| Compound | Case | Theory | Shortest N-W bond length between adsorbate and surface [angstrom] |
|---|---|---|---|
| NH(ads) on clean W(110) | intact molecule, surface coverage 0.88 nm^-2 | rev-vdW-DF2 | 2.11 |